Computed values

At the RPBE//rev-vdW-DF2 level, the reaction H2O2* → 2 OH* on Ir(111) precovered with 1.9 hfac per nm² (1.61 nm² cell, hfac: hexafluoroacetylacetonate) (remark: an adsorbed state may be short-lived; the saddle has no imaginary mode on a rigid slab; the saddle is mainly another motion than the bond's breaking; the reactant is unbound in this method, so this means little) shows an energy barrier for the surface reaction from the adsorbed initial state of 0.06 eV.
According to LAK ΔSCF on r²SCAN geometries, the nearest metal to an H on metal at interstitial H (charge -1) in amorphous InGaZnO4 (cooled at 3 K/ps) (remark: not checked against measurements; a learned potential made the glass; some sites include a lasting rearrangement of the glass; most sites probably have a lower form) has a Ga 2p ΔBE spread (1σ over the 7 selected sites that are Ga) of 0.12 eV and a Zn 2p ΔBE spread (1σ over the 16 selected sites that are Zn) of 0.23 eV.
At the DD-PBE0 on HSE06 geometries level, a Ca–N defect pair (CaGa–NO) in monoclinic Ga2O3 (charge +3, spin 1/2, on the O site with 3 Ga at a mean 1.91 Å and the Ga site with 6 O at a mean 2.00 Å, about C1 symmetry, nucleus: Ga with 4 O at 1.77 to 2.02 Å, 2.6 Å from the atom with the most spin) shows a ⁶⁹Ga quadrupole coupling constant of 58.3 MHz and an integrated spin magnetization in the atom's Voronoi volume of 0.012 electrons.
According to HSE06-D3(BJ)//r²SCAN+rVV10, the etch step (*N)2SiF2 + CF4(g) → (*N)SiF3 + *N(CF3) (CF4 breaking the Si-N back bond; once the site has reacted with 1 HF; the site also has a dative bond to *NH2) on β-Si3N4(0001) with 6.0 × 10¹⁴ F/cm² and 6.0 × 10¹⁴ NH/cm² (simulation cell of 1.50 nm²) (remark: r2SCAN+rVV10 missed its lab check on barriers) has an energy barrier from the adsorbed reactants to the transition state of 3.74 eV, a ΔETS vs. isolated reactants of 3.60 eV, a reverse barrier of 3.17 eV and a largest energy rise from any state to a later one on the reaction profile (overall barrier) of 3.74 eV.
At the DLPNO-CCSD(T)/CBS//B3LYP-D4 plus ωB97M-V/SMD solvation level, the aqueous cleavage of the Si-N bond of SiF3-N(SiH3)2 (a cluster model of silicon nitride) by OH⁻ (no further explicit waters, etchant at 1 mol/L, associative path) (remark: this method missed its lab check; the change with temperature is unreliable; with so few waters the barrier may be far off; ωB97M-V's Si-N barriers are far below those from measured etch rates) shows a log10 k (Eyring, per bond, k in s⁻¹, 80 °C, 1 M etchant) of -1.1.
According to r²SCAN on r²SCAN+rVV10 geometries, a Ti atom (in Cl2Ti; bonded to 2 Cl, and to 4 O of the surface) of the adsorbed product of the step TiCl3* → TiCl2* + Cl* (earlier: TiCl4 dissociates at its bond to Cl) on pristine wurtzite ZnO(10-10) (coverage = 0.75/nm2) (remark: the product may have lower forms; less sure, as electrons probably drifted into a level that the hole pulls down) has a Bader charge on Ti in the core-hole state, including the charge of the hole of 1.96 e and an increase in the adsorbate's Bader electron population with the core hole (an overestimate of the charge transfer) of 1.02.
At the DD-PBE0 on HSE06 geometries level, Ga on Al's site next to Zn on Al's site in wurtzite AlN in P63mc (charge +1, spin 1, about Cs symmetry, nucleus: Al with 4 N at 1.87 to 1.90 Å, 3.75 Å from the atom with the most spin, mean of 2 alike) (remark: the isotropic part lacks core polarization) shows an a_iso(²⁷Al) of -12.4 MHz and a ²⁷Al anisotropic hyperfine constant b (A∥ = a + 2b) of 0.63 MHz.
According to transition-state theory on PBEsol with r²SCAN+rVV10's prefactor, one adsorbed copper atom at a step with a triangular microfacet (B type) on the (0001) surface of rhenium (remark: the same calculation in r2SCAN+rVV10 missed its lab check on barriers) has an on-terrace surface-diffusion hopping rate per path at 25 °C of 2.7e+09 s⁻¹, an on-terrace surface-diffusion hopping rate per path at 100 °C of 1.1e+10 s⁻¹ and an on-terrace surface-diffusion hopping rate per path at 250 °C of 4.9e+10 s⁻¹.
According to binary-encounter-Bethe (BEB) theory on G0W0 levels//ωB97X-D3(BJ), gaseous BMe2(CH2SiMe3) (name: dimethyl(trimethylsilylmethyl)borane) (remark: this method missed its lab check) has a peak electron-impact total ionization cross section (TICS) of 24.8 Å².
At the HSE06 ΔSCF on r²SCAN+rVV10 geometries level, a Zr atom (in C7H10NZr; bonded to N and 6 C, and to 2 O of the surface) of the adsorbed product of the step O-Zr(C5H5)(NMe2)2* → O-Zr(C5H5)(NMeCH2)* + HNMe2 (earlier: ZrCp(NMe2)3 binds at O-H and loses NMe2 as HNMe2) on hydroxylated monoclinic ZrO2(-111), with 4.5 bridging OH per nm² (coverage 0.75 per nm²) (remark: not checked against measurements; the product may have lower forms; less sure for a transition metal in a compound) shows a ΔEB(Zr 3d5/2) referenced to Zr bonded to 3 N and 5 C in gas-phase CpZr(NMe2)3 of -0.63 eV.
At the DD-RSH-CAM level, interstitial Au in MgAl2O4 spinel in Fd-3m (remark: a lower state may be missing; a further charge may be stable; this method missed its lab check) shows a lowest stable net charge of -1 e.
At the optB86b-vdW on r²SCAN geometries level, Cd migration by the vacancy mechanism in TiTaN2 in I41/amd (an ordered alloy, on N's site, paired with a vacancy of N) (remark: the same calculation in r2SCAN missed its lab check) shows a diffusion activation energy at constant vacancy concentration of 1.85 eV.
At the r²SCAN on HSE06 geometries level, an Al–Be defect pair (AlSi–BeSi) in 4H-SiC (4H polytype, charge 0, spin 1/2, on the hexagonal site of Si and the quasi-cubic site of Si, about Cs symmetry, nucleus: Al with 4 C at 1.95 to 2.08 Å, part of the defect, 4.46 Å from the atom with the most spin) (remark: the ground state is unsure; may be spin-contaminated) shows an e²qQ/h of ²⁷Al of 9.40 MHz and an integrated spin magnetization in the atom's Voronoi volume of 0.000 electrons.
According to r²SCAN, a Ga atom (bonded to 4 O; 2.99 Å from the defect) at interstitial H (charge +1; as a hydroxyl; nearest metals Zn at 2.5 Å, Zn at 2.5 Å, Zn at 2.5 Å, Zn at 2.8 Å and Zn at 2.8 Å) in amorphous Ga-Zn mixed oxide with a molar Ga-to-Zn ratio of 1:2 (remark: such values missed their lab check; a learned potential made the glass) has a ⁷¹Ga NMR quadrupolar coupling parameter C_Q of -13.8 MHz and a quadrupolar asymmetry of 0.39.
According to r²SCAN on HSE06 geometries, a substitutional Zr impurity at the Ga site (ZrGa) in gallium phosphide GaP (charge -1, spin 1, about Td symmetry, nucleus: P with 4 Ga at 2.35 to 2.36 Å, 9.74 Å from the atom with the most spin, mean of 12 alike) (remark: the isotropic part lacks core polarization) has a ³¹P Fermi contact hyperfine constant of 2.82 MHz and an axial hyperfine parameter b of phosphorus-31 (with A∥ = a + 2b) of 0.15 MHz.
At the r²SCAN level, a substitutional C impurity at the O site (CO) in alpha-Al2O3 (total spin moment of 1 μB in the -1 charge state and 0 μB in the -2 charge state, with a metastable structure in the -2 charge state) (remark: such values missed their lab check) shows a PL FWHM (0 K, electron capture, initial charge -1) of 0.75 eV and an emission linewidth at 0 K for hole capture by the -2 charge state of 0.76 eV.
At the RPBE-D3(0) on r²SCAN+rVV10 geometries level, one Cl atom on free-standing graphene with a divacancy whose 4 rim atoms are replaced by N (remark: r2SCAN+rVV10 missed the one such barrier measured; a lower site may be missing; the atom probably desorbs more easily than it passes; partly strain, at r2SCAN+rVV10's lattice constant) shows an energy barrier from its landing spot through the sheet to the opposite side of 3.15 eV.
At the r²SCAN level, an O atom (bonded to 2 Ga and 2 Zn; to 2 Ga and 1 Zn without the defect; 2.42 Å from the defect) at an O vacancy with one H 2.8 Å away (charge -1; as H on metal; the missing O was bonded to 3 Ga; the metals nearest to the vacant site are Ga at 1.5 Å, Ga at 1.6 Å, Ga at 2.3 Å, Ga at 2.9 Å and Ga at 3.1 Å) in amorphous Ga-Zn mixed oxide with a molar Ga-to-Zn ratio of 5:1 (remark: such values missed their lab check; a learned potential made the glass; metals trap two of the electrons) shows a C_Q(¹⁷O) of 3.17 MHz and a quadrupolar asymmetry of 0.75.
At the transition-state theory on RPBE//r²SCAN+rVV10 level, the reaction OH* + EtOH → OEt* + H2O (surface group's replacement) on α-cristobalite SiO2(101) with 4.9 single silanols per nm² (1.63 nm² cell) (remark: not checked against measurements) shows a base-10 log of the elementary-step rate constant, in s⁻¹, from the adsorbed initial state at 300 °C of -3.3 and a base-10 log of the elementary-step rate constant, in s⁻¹, from the adsorbed initial state at 400 °C of -1.0.
According to r²SCAN+rVV10, a surface Hf atom (bonded to 5 O and N, and to F of the adsorbate; 1.2 Å below the adsorbate-free surface's top heavy atom; one of 2 alike) beside reacted MoF6 (split into F5Mo (on O) and F (on Hf)) on aminated monoclinic HfO2(001), with 3.8 bridging NH2 and 3.8 bridging OH per nm² (coverage 0.95 per nm²) (remark: the surface is metastable, as it has a lower form; other products may be lower) has a shortest Hf–O bond length of 1.98 Å, a max. Hf-O bond distance of 2.25 Å, a d(Hf–N) of 2.21 Å and a r(Hf_surf–F_ads) of 2.15 Å.
According to binary-encounter-Bethe (BEB) theory on G0W0 levels//ωB97X-D3(BJ), gaseous SiF3(OCH2CF3) (name: trifluoro(2,2,2-trifluoroethoxy)silane) (remark: this method missed its lab check) has a peak electron-impact total ionization cross section (TICS) of 13.9 Å².
At the HSE06 level, a substitutional Mg impurity at the Ga site (MgGa) in ordered Ga0.5Al0.5Sb in P-4m2 (ordered alloy, elemental reference states for all atomic chemical potentials) (remark: not checked against measurements) shows a defect formation energy at mid-gap of 0.06 eV, a defect charge state q (EF at midgap) of -1 e and an E_form at the VBM (q = -1) of 0.60 eV.
At the level of a mean-field microkinetic model on RPBE//rev-vdW-DF2 (worse than guessing on published processes), thermal ALD of CuAl2 on Al/Cu-terminated θ-CuAl2(101) from Cu(hfac)(cod), then AlH(CH3)2 (doses: 10 Pa for 2 s then 100 Pa for 10 s, with 5 s purges, cod: 1,5-cyclooctadiene, hfac: hexafluoroacetylacetonate) (remark: this model missed its lab check; the precursor already loosens a ligand as it lands; the model has no sink for the precursor's carbon, so any that stays limits growth; saturation is unsure, as dense layers rebuild the surface; the cycles deposit an excess of the co-reactant's metal, with solid Al2O3 favoured; the co-reactant alone keeps depositing its own metal) shows a net Al GPC at 300 °C of 4600 atoms/nm², a net Cu GPC at 300 °C of 0.026 atoms/nm², a net Al GPC at 400 °C of 7800 atoms/nm² and a net Cu GPC at 400 °C of 0.028 atoms/nm².
According to HSE06-D3(BJ)//r²SCAN+rVV10, the etch step *InF3 + *O + HF(g) + H2O(g) → *InF3-F + *O-H + H2O(g) (HF splitting its H-F bond over InF3 and O, with H2O as the proton's relay) on fluorinated bixbyite In2O3(111) at 10.1 F/nm² (at a site with one In that starts bonded to O at 2.09, O at 2.17, O at 2.29, F at 2.11, F at 2.16 and F at 2.24 Å, 1.78 nm² cell) (remark: not checked against measurements; a surface atom is also pulled from its site; the surface has many forms, and lower ones may exist) has an overall reaction energy (isolated reactants to isolated products) of -0.25 eV, an energy change on forming the adsorbed products from the separated reactants of -1.19 eV and a desorption energy of the gas-phase product of 0.94 eV.